{"formula": "Cu4Hg2SiGeS8", "sg": "Pm", "case": "[100] axis strained by +1%, remaining dimensions unchanged", "xc": "r²SCAN+SOC", "calculated band gap [eV]": 0.52}
{"formula": "LuScZnIn", "sg": "I4/mmm", "case": "+3% biaxial strain in the (110) plane, other dimensions held", "xc": "hybrid DFT (HSE06)", "density of states within about 0.2 eV of the Fermi level [states/eV per atom]": 0.550, "energy relative to the unstrained cell [meV/atom]": 17.52, "mean in-plane stress, positive in tension [GPa]": 3.952}
{"formula": "In2Ga2PSb3", "sg": "Cm", "case": "P = 1.5 GPa", "xc": "DFT (r2SCAN)", "volume [Å³/atom]": 28.7}
{"formula": "HfTi2N2 (hafnium titanium nitride)", "sg": "Immm", "xc": "DFT (r2SCAN)", "electron-phonon coupling constant λ": 0.374, "electrons' mean free path at 300 K [nm]": 6.839}
{"formula": "SnAu2Sb (tin gold antimonide)", "sg": "Pm", "xc": "DFT-LDA", "calculated band gap [eV]": 0.00}
{"formula": "BeZn4S4Te", "sg": "R3m", "xc": "hybrid DFT (HSE06)", "lowest optical phonon at the zone centre (negative if imaginary) [cm⁻¹]": 38.48}
{"formula": "CuNb2S5O", "sg": "P1", "case": "+3% axial strain in the [010] direction", "xc": "DFT (r2SCAN)", "remark": "doubtful: two programs disagree under PBEsol", "shortest distance from O to its first shell of neighbours [Å]": 1.848}
{"formula": "CaCdZn2S4 (calcium cadmium zinc sulfide)", "sg": "Amm2", "case": "+1.5% axial strain in the [100] direction", "xc": "vdW-DF-cx", "calculated band gap [eV]": 1.61}
{"formula": "NaAgS (sodium silver sulfide)", "sg": "Cmme", "xc": "DFT-LDA", "formation energy [eV/atom]": -0.62}
{"formula": "Hg2Zn3SSe4", "sg": "R3m", "xc": "DFT (r2SCAN)", "lowest optical phonon at the zone centre (negative if imaginary) [cm⁻¹]": 19.81, "mean lattice thermal conductivity at 300 K [W/(m K)]": 1.721, "lattice thermal conductivity across the c axis at 300 K [W/(m K)]": 2.201, "mean lattice thermal conductivity at 300 K with a single isotope of each element [W/(m K)]": 1.755}
{"formula": "Al3BAs4", "sg": "Amm2", "xc": "LDA+SOC", "calculated band gap [eV]": 0.39}
{"formula": "A15 Nb3Pt", "xc": "PET-OMAD-S (machine-learned potential)", "longitudinal speed of sound in a polycrystal [km/s]": 5.061, "transverse speed of sound in a polycrystal [km/s]": 2.547, "elastic Debye temperature [K]": 331.4}
{"formula": "Ba2Mn2FeCoP4", "sg": "C222", "case": "at 3 GPa", "xc": "HSEsol+SOC", "volume [Å³/atom]": 16.6}
{"formula": "WTi5N3", "sg": "P3m1", "xc": "DFT (PBEsol)", "remark": "without LO-TO splitting", "highest zone-center phonon [cm-1]": 644}
{"formula": "CrCdInF6 (chromium cadmium indium fluoride)", "sg": "P312", "xc": "DFT (PBEsol)", "volume [Å³/atom]": 16.9}
{"formula": "Zn3STe2", "sg": "Imm2", "xc": "evGW0@r²SCAN", "calculated band gap [eV]": 2.44}
{"formula": "MgCdSnS3 (magnesium cadmium tin sulfide)", "sg": "P3m1", "case": "+0.5% equibiaxial strain in (11-20)", "xc": "DFT (PBEsol)", "remark": "without LO-TO splitting", "highest zone-center phonon [cm-1]": 288}
{"formula": "ScZrZnCd", "sg": "I4/mmm", "case": "on the lattice of YZrZnCd", "xc": "r²SCAN+SOC", "density of states within about 0.2 eV of the Fermi level [states/eV per atom]": 1.001}
{"formula": "MgTiGa2 intermetallic", "sg": "P4/mmm", "case": "[001] axis strained by +1.6%, remaining dimensions unchanged", "xc": "DFT (PBEsol)", "remark": "without LO-TO splitting", "highest zone-center phonon [cm-1]": 320}
{"formula": "Mo3WTe8 (molybdenum tungsten telluride)", "sg": "P-6m2", "xc": "r²SCAN+rVV10", "formation energy [eV/atom]": -0.22}
{"formula": "HfZrCN", "sg": "Pmn2_1", "case": "constrained to the HfMoCN lattice", "xc": "DFT (r2SCAN)", "mean distance to the nearest neighbour [Å]": 2.248, "mean distance from the Zr site to its 6 nearest neighbours [Å]": 2.266}
{"formula": "barium hexafluoroplumbate(IV)", "sg": "R-3", "case": "shear strain of +6.75% between the [1-100] and [0001] directions", "xc": "BLYP", "calculated smallest direct gap [eV]": 3.434}
{"formula": "W8NbMo intermetallic", "sg": "P-1", "case": "-4.5% biaxial strain in (001), no Poisson relaxation", "xc": "HSE12s+SOC", "remark": "doubtful", "density of states within about 0.2 eV of the Fermi level [states/eV per atom]": 0.325}
{"formula": "LiScAlBiO6", "sg": "R3", "case": "-3% axial strain in the [1-100] direction", "xc": "DD-r²SCANH", "calculated band gap [eV]": 3.56}